Simulation summary

Zr5SiN8 (F-43m) | PET-OMat-S (machine-learned potential) | Hill-averaged shear modulus GH: 93.48 GPa | modulus of elasticity (Hill average): 243.7 GPa | C11: 319.3 GPa | C12: 149.9 GPa | C44: 99.86 GPa | VRH Poisson's ratio: 0.303
α-GaAsO4 (P3121) | HSE06@PBE | theoretical band-gap energy: 4.91 eV
Sr2MgTeO6 (P4/mmm), under 4 GPa pressure | DFT-r2SCAN | a-axis lattice constant: 3.925 Å | cell length c: 8.132 Å | D_calc: 5.610 g cm⁻³ | mean NN distance: 2.041 Å | d_min(Mg–first shell): 1.962 Å | longest Mg bond length in the first coordination shell: 1.962 Å
Ti2Ag2Rb2PN3 (Fmm2) | DFT-PBEsol | formation energy from the elements: -0.33 eV per atom